Formula; Symmetry; Case; Method; Remark; Result
zincblende zinc monosulfide; F-43m, No. 216; S monovacancy; DFT-r2SCAN; -; "transition level above valence band (+2/0) 1.17 eV; transition level above valence band (0/-1) 2.51 eV; transition level above valence band (-1/-2) 2.54 eV"
clinocervantite (antimony dioxide); -; (11-1)-oriented surface, outermost layer O (out of SbO), subsurface Sb (out of SbO) and O, from the bulk band edges; DFT-HSE06; -; electron affinity 3.40 eV
tetragonal CoRh2Sb; I4/mmm, No. 139; (101)-oriented surface, outermost layer half a layer of Sb, subsurface Rh; DFT-r2SCAN; -; work function 4.71 eV
brannerite-type cadmium metavanadate; C2/m, No. 12; F dopant on an O site, 4i position, fractional coordinates 0.33, 0, 0.87; r2SCAN with HSE06 band edges; further charges may be stable; "unpaired electrons (charge +1) 0.00; unpaired electrons (charge 0) 1"
Si2(CN2)N2; Aea2; B on C's site, in equilibrium with the phases into which the crystal would decompose; r2SCAN with HSE06 band edges; further charges may be stable; formation energy with Fermi level in mid gap 1.88 eV
orthorhombic N2Pr4Te3; Pnma, No. 62; (011)-oriented surface, outermost layer Te, subsurface Pr, from the bulk band edges; DFT-HSE06; 4f levels left out; electron affinity 3.38 eV
3C-carborundum; F-43m, No. 216; H-N pair (H_i–N_C); DFT-HSE06; shallow levels aren't counted; "highest stable charge 2 e; lowest stable charge 0 e"
alpha-manganese monoselenide; -; (210)-oriented surface, outermost layer MnSe, subsurface MnSe; DFT-r2SCAN; -; "outer atoms move out from slab middle (Mn) -0.29 Å; outer atoms move out from slab middle (Se) 0.14 Å"
rhombohedral Ba6O18W3Y2; R-3m, No. 166; (0001)-oriented surface, outermost layer Ba, subsurface 3 O, from the bulk band edges; DFT-HSE06; -; electron affinity 1.64 eV
orthorhombic magnesium selenate (MgSeO4); Pnma, No. 62; Cu dopant on a Mg site; r2SCAN with HSE06 band edges; -; emission width at 300 K (hole capture at charge -1) 0.57 eV
Li7TaO6; R3; Ta on Li's site, site 3a at 0 0 0, in the growth that favours it most; r2SCAN with HSE06 band edges; -; formation energy with Fermi level at valence band top (charge -2) 15.68 eV
CdI2-type nickel(IV) oxide; -; (0001)-oriented surface, outermost layer O, subsurface Ni; r2SCAN+U+rVV10; -; surface energy 0.20 J/m²